Computed values

formula & symmetry & case & method & remark & result \\
\hline
trigonal VTiSiC3 & P3m1 & +2.4% shear, axes [11-20] and [1-100] & WC & - & calculated Eg 0.00 eV \\
Hf4AgN2S & P-6m2 & - & PBEsol & - & electron-phonon resistivity at 300 K 40.8 micro-ohm cm \\
ScPd5Sb & P4/mmm & - & HSE06 & without LO-TO splitting & highest-frequency Γ mode without LO–TO splitting 227 cm^-1 \\
cubic ordered Mg0.5Cd0.5Sc & Fm-3m & at the lattice parameters of MgSc2In & MS-PBEl & - & DOS within ~0.2 eV of EF 0.981 states/eV per atom; average vF 2.548 10⁵ m/s \\
tetragonal ordered In0.4Ga0.4Al0.2As & I-4m2 & -1.6% equibiaxial strain in (001) & r²SCAN & - & average volume per atom 24.5 Å^3/atom \\
monoclinic Hf2TiS6 & C2/m & - & optB88-vdW & - & calculated Eg 0.47 eV \\
tetragonal Zr2MoAg & P4/mmm & - & PBEsol & - & electron-phonon resistivity at 300 K 26.8 micro-ohm cm \\
tetragonal YSc2InN & P4/mmm & +0.75% strain applied along the [110] axis & HSE06 & - & DOS within ~0.2 eV of EF 0.404 states/eV per atom; ΔE vs. the undeformed cell 0.757 meV atom⁻¹; uniaxial stress (tension positive) 1.659 GPa \\
Pb2WO5 & C2/c & - & PBEsol & - & average distance from the Pb site to its 6 nearest neighbors 2.513 Å \\
monoclinic AlGaS3 & Cc & - & r²SCAN & - & formation enthalpy -1.05 eV/atom \\
trigonal InSiCN & P3m1 & - & r²SCAN & - & average volume per atom 12.6 Å^3/atom \\
tetragonal niobium oxide phosphate & P4/nmm & biaxially strained by +1.6% in the (100) plane, cell otherwise fixed & DD-RSH-CAM & - & calculated lowest direct bandgap 7.018 eV \\